According to PBEsol+D3(BJ), bromine incorporated on the nitrogen sublattice (site 2 of 2) in cubic Mg3N2 (1 in every 16 substituted) (remark: doubtful) has a total spin moment per cell of 0.444 μB and a highest spin magnetic moment among all atomic sites of 0.006 μB. At the DFT (PBEsol) level, V substituting for Zn in ZnMoO4 [P2/c] (1 in 4) shows a total spin moment per cell of 3 μB and a highest spin magnetic moment among all atomic sites of 1.506 μB. According to DFT (PBEsol), indium incorporated on the cobalt sublattice in CsCl-type CoSi (12.5% In doping) (remark: doubtful) has a total spin moment per cell of 0.473 μB. At the DFT (r2SCAN) level, the neutral hafnium vacancy in MnHfF6 [#225] (32 atoms per supercell) shows a total spin moment per cell of 16 μB and a highest spin magnetic moment among all atomic sites of 4.207 μB. At the hybrid DFT (HSE06) level, Cd5HgSbSe5 [#146] (near configuration) (remark: doubtful) shows a total spin moment per cell of 0.500 μB and a highest spin magnetic moment among all atomic sites of 0.153 μB. According to DFT (r2SCAN), oxygen incorporated on the fluorine sublattice (site 1 of 2) in Li5HF4 [#166] (1 in every 16 substituted) has a total spin moment per cell of 1 μB and a highest spin magnetic moment among all atomic sites of 0.361 μB. At the DFT (r2SCAN) level, the neutral zirconium vacancy in BaZrSiO5 [#15] (32 atoms per supercell) shows a total spin moment per cell of 4 μB and a highest spin magnetic moment among all atomic sites of 1.228 μB. At the r²SCAN+D3(BJ)-ATM level, Br substituting for Se in Cs2NbSeCl5 [I4mm] (1 in 4) shows a total spin moment per cell of 1 μB and a highest spin magnetic moment among all atomic sites of 0.717 μB. According to OFR2, zirconium incorporated on the yttrium sublattice in YS2 [#12] (1 in every 8 substituted) has a total spin moment per cell of 0.999 μB and a highest spin magnetic moment among all atomic sites of 0.458 μB. At the r²SCAN+D3(BJ)-ATM level, bismuth incorporated on the tellurium sublattice (next to 1 Cd and 3 Zn) in Cd3Zn4S3Te4 [#160] (1 in every 12 substituted) (remark: doubtful) shows a total spin moment per cell of 0.213 μB and a highest spin magnetic moment among all atomic sites of 0.043 μB. At the r²SCAN+rVV10 level, the neutral copper vacancy in Li3CuCl4 [#160] (32 atoms per supercell) shows a total spin moment per cell of 1 μB and a highest spin magnetic moment among all atomic sites of 0.257 μB. At the DFT (PBEsol) level, a neutral copper interstitial in Cs2Cu3HfF12 [#166] (36 atoms per supercell) (remark: not the ground state) shows a total spin moment per cell of 5 μB and a highest spin magnetic moment among all atomic sites of 0.656 μB. According to OFR2, Ta substituting for Zr in BaZrO3 [R-3c] (1 in 6) (remark: doubtful) has a total spin moment per cell of 0.254 μB and a highest spin magnetic moment among all atomic sites of 0.095 μB. At the DFT (PBEsol) level, the neutral nitrogen vacancy (next to 1 Si) in Mg2SnSiN4 [#17] (32 atoms per supercell) (remark: doubtful: the moment doesn't fit the electron count, so bands are partly filled on this k-mesh) shows a total spin moment per cell of 0.780 μB and a highest spin magnetic moment among all atomic sites of 0.076 μB. According to r²SCAN+D3(BJ)-ATM, a neutral Pd vacancy in PdAg2F5 [P-1] (32-atom cell) has a total spin moment per cell of 0.000 μB and a highest spin magnetic moment among all atomic sites of 0.643 μB. According to r²SCAN+D3(BJ), a neutral gallium-on-arsenic antisite in NaGaAs [#12] (36 atoms per supercell) (remark: doubtful) has a total spin moment per cell of 0.333 μB and a highest spin magnetic moment among all atomic sites of 0.044 μB.